Computed values

Compound & Symmetry & Method & Compression modulus [GPa] \\
\hline
Fe4 Mn1 V1 & #186 & SevenNet-0 (machine-learned potential) & 156 \\
Co1 Pt3 Si4 & #6 & PET-OMat-S (machine-learned potential) & 181 \\
P-AuBr & - & rev-vdW-DF2 & 18 \\
Sc3BSn & Pm-3m & DFT (PBEsol) & 89 \\